reaction WCl4Br(g) + e⁻ → WCl3Br⁻(g) + Cl(g) | B2GP-PLYP-D3(BJ)//ωB97X-D3(BJ) (remark: not checked against measurements) | thermochemical threshold at 0 K: 0.75 eV
gas-phase dissociative ionization e⁻ + Co(tmeda) → Co⁺ + tmeda + 2 e⁻, tmeda: tetramethylethylenediamine | ωB97M-V//ωB97X-D3(BJ) (remark: not checked against measurements; a ground state's spin is unsure) | thermochemical threshold at 0 K: 8.33 eV
F⁻ production by DEA to gas-phase NiOF with NiO as the neutral fragment | CCSD(T)//ωB97X-D3(BJ) (remark: not checked against measurements; some of this molecule's thresholds have a large triples correction) | thermochemical threshold at 0 K: 1.22 eV
the gas-phase dissociative ionization e⁻ + HfOF → HfF⁺ + O + 2 e⁻ | ωB97M-V//ωB97X-D3(BJ) (remark: not checked against measurements; spin-contaminated) | thermochemical threshold at 0 K: 14.19 eV
gas-phase ion-pair formation e⁻ + BCl2(OMe) → BCl(OMe)⁺ + Cl⁻ + e⁻ | CCSD(T)//ωB97X-D3(BJ) (remark: not checked against measurements) | thermochemical threshold at 0 K: 8.19 eV
the gas-phase dissociative ionization e⁻ + In(allyl)Me2 → In(allyl)Me⁺ + CH3 + 2 e⁻ | ωB97M-V//ωB97X-D3(BJ) (remark: not checked against measurements) | thermochemical threshold at 0 K: 8.58 eV
gas-phase dissociative electron attachment e⁻ + MoCpCl2 → MoCpCl⁻ + Cl | PBE0-D3(BJ)//ωB97X-D3(BJ) (remark: not checked against measurements) | thermochemical threshold at 0 K: 3.17 eV
gas-phase dissociative electron attachment e⁻ + NEtMe2 → NMe2 + C2H5⁻, parent molecule: ethyldimethylamine | PBE0-D3(BJ)//ωB97X-D3(BJ) (remark: not checked against measurements) | thermochemical threshold at 0 K: 3.49 eV
H⁻ + ZrO⁺ ion-pair channel of gas-phase Zr(O)H under electron impact | r²SCAN-D4//ωB97X-D3(BJ) (remark: not checked against measurements) | thermochemical threshold at 0 K: 8.90 eV
the gas-phase ion-pair formation e⁻ + HNsBu2 → CH3CH2CHNHCH(CH3)CH2CH3⁺ + CH3⁻ + e⁻, parent molecule: di-sec-butylamine | ωB97M-V//ωB97X-D3(BJ) (remark: not checked against measurements) | thermochemical threshold at 0 K: 8.29 eV
the gas-phase ion-pair formation e⁻ + AlMe2(hfac) → AlMe(hfac)⁺ + CH3⁻ + e⁻, hfac: hexafluoroacetylacetonato | r²SCAN-D4//ωB97X-D3(BJ) (remark: not checked against measurements) | thermochemical threshold at 0 K: 9.54 eV
gas-phase dissociative ionization e⁻ + IrMeF → IrF⁺ + CH3 + 2 e⁻ | PBE0-D3(BJ)//ωB97X-D3(BJ) (remark: not checked against measurements; a ground state's spin is unsure) | thermochemical threshold at 0 K: 12.20 eV
gas-phase ion-pair formation e⁻ + Al(MeCp)Me → Al(MeCp)⁺ + CH3⁻ + e⁻ | r²SCAN-D4//ωB97X-D3(BJ) (remark: not checked against measurements) | thermochemical threshold at 0 K: 8.48 eV
Pd(CO)2⁻ formation through loss of neutral CO in DEA to gaseous Pd(CO)3 | ωB97M-V//ωB97X-D3(BJ) (remark: not checked against measurements) | thermochemical threshold at 0 K: 0.28 eV
the gas-phase ion-pair formation e⁻ + PCl2(OSiMe3) → PCl(OSiMe3)⁺ + Cl⁻ + e⁻ | PBE0-D3(BJ)//ωB97X-D3(BJ) (remark: not checked against measurements) | thermochemical threshold at 0 K: 7.14 eV
the gas-phase ion-pair formation e⁻ + SiF2Cl2 → SiFCl2⁺ + F⁻ + e⁻ | r²SCAN-D4//ωB97X-D3(BJ) (remark: not checked against measurements) | thermochemical threshold at 0 K: 11.58 eV
dissociative electron ionisation of an isolated AsO2Br molecule giving neutral AsOBr, O⁺ and 2 outgoing electrons | r²SCAN-D4//ωB97X-D3(BJ) (remark: not checked against measurements) | thermochemical threshold at 0 K: 16.70 eV
the gas-phase dissociative electron attachment e⁻ + CH3CCl3 → CH3CCl2 + Cl⁻, parent molecule: 1,1,1-trichloroethane | r²SCAN-D4//ωB97X-D3(BJ) (remark: not checked against measurements) | thermochemical threshold at 0 K: -0.64 eV
the gas-phase dissociative electron attachment e⁻ + AlMe2(OCH2CF3) → AlMe(OCH2CF3) + CH3⁻ | B2GP-PLYP-D3(BJ)//ωB97X-D3(BJ) (remark: not checked against measurements) | thermochemical threshold at 0 K: 3.53 eV
gas-phase dissociative ionization e⁻ + AlMe3(CO) → AlMe3⁺ + CO + 2 e⁻ | B2GP-PLYP-D3(BJ)//ωB97X-D3(BJ) (remark: not checked against measurements) | thermochemical threshold at 0 K: 9.13 eV
the gas-phase dissociative ionization e⁻ + Zn(NEtMe)2 → Zn(NEtMe) + NEtMe⁺ (rearranged) + 2 e⁻ | B2GP-PLYP-D3(BJ)//ωB97X-D3(BJ) (remark: not checked against measurements) | thermochemical threshold at 0 K: 8.24 eV
e + RhBr4 → Br + RhBr3+ + 2e (dissociative ionization, gas phase) | CCSD(T)//ωB97X-D3(BJ) (remark: not checked against measurements; a ground state's spin is unsure) | thermochemical threshold at 0 K: 11.04 eV
the gas-phase dissociative electron attachment e⁻ + SiMe2I → SiMeI + CH3⁻ | PBE0-D3(BJ)//ωB97X-D3(BJ) (remark: not checked against measurements) | thermochemical threshold at 0 K: 2.62 eV
the gas-phase ion-pair formation e⁻ + CH3CF3 → CH3CF2⁺ + F⁻ + e⁻, parent molecule: 1,1,1-trifluoroethane | PBE0-D3(BJ)//ωB97X-D3(BJ) (remark: not checked against measurements) | thermochemical threshold at 0 K: 9.82 eV
e + CrOBr3 → Br + CrOBr2+ + 2e (dissociative ionization, gas phase) | PBE0-D3(BJ)//ωB97X-D3(BJ) (remark: not checked against measurements) | thermochemical threshold at 0 K: 11.75 eV
reaction Hf(SH)2(g) + e⁻ → Hf(SH)⁺(g) + SH⁻(g) + e⁻ | B2GP-PLYP-D3(BJ)//ωB97X-D3(BJ) (remark: not checked against measurements) | thermochemical threshold at 0 K: 8.64 eV
S⁻ + HfS⁺ ion-pair channel of gas-phase HfS2 under electron impact | PBE0-D3(BJ)//ωB97X-D3(BJ) (remark: not checked against measurements) | thermochemical threshold at 0 K: 10.11 eV
the gas-phase ion-pair formation e⁻ + SiH(NH2) → SiH⁺ + NH2⁻ + e⁻ | CCSD(T)//ωB97X-D3(BJ) (remark: not checked against measurements) | thermochemical threshold at 0 K: 11.69 eV
the gas-phase dissociative electron attachment e⁻ + c-C4HF7 → c-C4F7⁻ + H, parent molecule: heptafluorocyclobutane | ωB97M-V//ωB97X-D3(BJ) (remark: not checked against measurements) | thermochemical threshold at 0 K: 1.09 eV
the gas-phase dissociative electron attachment e⁻ + SnMe3Ph → SnMe2Ph⁻ + CH3 | B2GP-PLYP-D3(BJ)//ωB97X-D3(BJ) (remark: not checked against measurements) | thermochemical threshold at 0 K: 1.07 eV
gas-phase ion-pair formation e⁻ + Si(OH)2(OEt) → Si(OH)2⁺ + OEt⁻ + e⁻ | r²SCAN-D4//ωB97X-D3(BJ) (remark: not checked against measurements) | thermochemical threshold at 0 K: 10.20 eV
the gas-phase dissociative electron attachment e⁻ + WHCl5 → WHCl4⁻ + Cl | PBE0-D3(BJ)//ωB97X-D3(BJ) (remark: not checked against measurements) | thermochemical threshold at 0 K: -0.75 eV